Computed values

At the DFT (r2SCAN) level, an O atom (bonded to 2 In and 1 Ga; 2.39 Å from the defect) at interstitial H (charge -1; as H on metal; nearest metals Ga at 1.5 Å, Ga at 1.9 Å, Ga at 2.8 Å, In at 3.0 Å and Ga at 3.1 Å) in amorphous In-Ga mixed oxide with a molar In-to-Ga ratio of 1:2 (remark: such values missed their lab check; a learned potential made the glass; usually not the lowest form at this charge) shows a C_Q(¹⁷O) of 5.32 MHz and a quadrupolar asymmetry parameter η_Q of 0.46.
At the HSE06 on r2SCAN geometries level, an O atom (bonded to 2 In and 1 Ga; 3.11 Å from the defect) at an O vacancy holding two H (charge 0; as two H on metals; the missing O was bonded to 4 In; nearest metals In at 2.1 Å, In at 2.2 Å, In at 2.4 Å, In at 2.6 Å and In at 3.8 Å) in amorphous In-Ga-Zn-O (In:Ga:Zn = 3:1:1) (remark: such values missed their lab check; a learned potential made the glass; the structure isn't a minimum in HSE06) shows a C_Q(¹⁷O) of 4.56 MHz.
According to r2SCAN with semicore states, an O atom (bonded to 4 Zn at 1.95 to 2.02 Å) in amorphous In-Zn mixed oxide with a molar In-to-Zn ratio of 1:3 (quenched structure 7, no defects) (remark: such values missed their lab check; a learned potential made the glass) has a C_Q(¹⁷O) of -1.56 MHz.
According to LAK on r2SCAN geometries, an O atom (bonded to 2 In and 2 Ga; 2.61 Å from the defect) at an O vacancy holding one H (charge -1; as H on metal; the missing O was bonded to 4 Ga; nearest metals Ga at 1.4 Å, Ga at 1.8 Å, Ga at 2.3 Å, Ga at 2.5 Å and Ga at 3.3 Å) in amorphous In-Ga mixed oxide with a molar In-to-Ga ratio of 1:5 (remark: such values missed their lab check; a learned potential made the glass; it may ionize in a larger cell; metals trap two of the electrons, and in HSE06 such forms are almost never as stable as charge +1) has a C_Q(¹⁷O) of 2.67 MHz.
At the HSE06 on r2SCAN geometries level, an O atom (neighbours Ga at 1.84 Å (which has 4 O), Ga at 2.06 Å (5 O), In at 2.38 Å (6 O), In at 2.45 Å (6 O); 2.3 Å from the defect) at an O vacancy with one H 5.5 Å away (charge +1; as H on metal; the missing O was bonded to 1 In and 2 Ga; the metals nearest to the vacant site are Ga at 1.8 Å, Ga at 2.1 Å, In at 2.3 Å, Ga at 2.8 Å and Ga at 3.3 Å) in amorphous In-Ga-Zn-O (In:Ga:Zn = 2:3:1) (remark: such values missed their lab check; a learned potential made the glass) shows a C_Q(¹⁷O) of -3.48 MHz and a quadrupolar asymmetry parameter η_Q of 0.38.
According to LAK on r2SCAN geometries, an O atom (bonded to 1 Ga and 2 Zn; 2.96 Å from the defect) at interstitial H (charge -1; as a hydroxyl; nearest metals Zn at 2.6 Å, Zn at 2.6 Å, Zn at 2.6 Å, Ga at 2.6 Å and Zn at 2.8 Å) in amorphous In-Ga-Zn-O (In:Ga:Zn = 1:3:6) (remark: such values missed their lab check; a learned potential made the glass; it may ionize in a larger cell; metals trap two of the electrons, and in HSE06 such forms are almost never as stable as charge +1; includes a lasting rearrangement of the glass) has a C_Q(¹⁷O) of 4.31 MHz.
At the HSE06 on r2SCAN geometries level, an O atom (of a hydroxyl; neighbours Ga at 1.94 Å (which has 4 O), In at 2.20 Å (3 O), In at 2.32 Å (6 O); H at 1.019 Å; 1.02 Å from the defect) at interstitial H (charge -1; as a hydroxyl; nearest metals Ga at 2.5 Å, Ga at 2.5 Å, In at 2.6 Å, In at 2.7 Å and In at 2.8 Å) in amorphous In-Ga-Zn-O (In:Ga:Zn = 4:1:1) (remark: such values missed their lab check; a learned potential made the glass; the structure isn't a minimum in HSE06; metals trap two of the electrons, and in HSE06 such forms are almost never as stable as charge +1; the sign means little, as η is near 1) shows a C_Q(¹⁷O) of -3.87 MHz and a quadrupolar asymmetry parameter η_Q of 1.
At the LAK on r2SCAN geometries level, an O atom (bonded to 3 In; 3.19 Å from the defect) at an O vacancy (charge 0; the missing O was bonded to 4 In; nearest metals In at 1.8 Å, In at 1.9 Å, In at 1.9 Å, In at 3.6 Å and In at 3.7 Å) in amorphous In-Ga-Zn-O (In:Ga:Zn = 5:1:3) (remark: such values missed their lab check; a learned potential made the glass) shows a C_Q(¹⁷O) of 4.73 MHz.